{"formula": "CdTi2", "sg": "I4/mmm, No. 139", "case": "(001) biaxial strain, ε_∥ = +1.6%, ε_⊥ = 0", "xc": "vdW-DF-C09", "density of states within about 0.2 eV of the Fermi level [states/eV per atom]": 0.666, "mean Fermi velocity [10⁵ m/s]": 2.678, "energy relative to the unstrained cell [meV/atom]": 6.708, "mean in-plane stress, positive in tension [GPa]": 3.663}
{"formula": "RhAg3", "sg": "P-6m2, No. 187", "xc": "PBE", "density of states within about 0.2 eV of the Fermi level [states/eV per atom]": 0.682, "mean Fermi velocity [10⁵ m/s]": 4.878}
{"formula": "AgTi", "sg": "P4/nmm, No. 129", "case": "at the lattice parameters of TiCd", "xc": "r2SCAN", "density of states within about 0.2 eV of the Fermi level [states/eV per atom]": 0.760, "Drude plasma energy (mean over directions) [eV]": 4.303, "Drude plasma energy (in the basal plane) [eV]": 4.612, "Drude plasma energy (along c) [eV]": 3.608, "resistivity times mean free path, ρλ (mean over directions) [10⁻¹⁶ Ω m²]": 13.94, "resistivity times mean free path, ρλ (in the basal plane) [10⁻¹⁶ Ω m²]": 13.96}
{"formula": "β-Sn", "xc": "PBEsol+SOC", "density of states within about 0.2 eV of the Fermi level [states/eV per atom]": 0.461, "mean Fermi velocity [10⁵ m/s]": 12.78}
{"formula": "Mg2LiP2", "sg": "I4/mmm, No. 139", "xc": "PBEsol", "density of states within about 0.2 eV of the Fermi level [states/eV per atom]": 0.356, "Drude plasma energy (mean over directions) [eV]": 3.796, "Drude plasma energy (in the basal plane) [eV]": 3.711, "Drude plasma energy (along c) [eV]": 3.962, "resistivity times mean free path, ρλ (mean over directions) [10⁻¹⁶ Ω m²]": 18.87, "resistivity times mean free path, ρλ (in the basal plane) [10⁻¹⁶ Ω m²]": 19.67}
{"formula": "anti-rutile Ti2N", "case": "+1.2% (001) biaxial strain", "xc": "AM05", "density of states within about 0.2 eV of the Fermi level [states/eV per atom]": 0.473}
{"formula": "TiZr2N3", "sg": "P-3m1, No. 164", "xc": "PBEsol", "density of states within about 0.2 eV of the Fermi level [states/eV per atom]": 0.338, "Drude plasma energy (along c) [eV]": 7.398, "resistivity times mean free path, ρλ (mean over directions) [10⁻¹⁶ Ω m²]": 8.129, "resistivity times mean free path, ρλ (in the basal plane) [10⁻¹⁶ Ω m²]": 8.237, "resistivity times mean free path, ρλ (along c) [10⁻¹⁶ Ω m²]": 7.920}
{"formula": "ordered GaP0.5As0.5", "sg": "R-3m, No. 166", "case": "at the lattice parameters of Al2PAs", "xc": "PBEsol", "density of states within about 0.2 eV of the Fermi level [states/eV per atom]": 0.448, "mean Fermi velocity [10⁵ m/s]": 8.420, "Drude plasma energy (mean over directions) [eV]": 8.058, "Drude plasma energy (in the basal plane) [eV]": 8.036, "Drude plasma energy (along c) [eV]": 8.103, "resistivity times mean free path, ρλ (mean over directions) [10⁻¹⁶ Ω m²]": 8.033}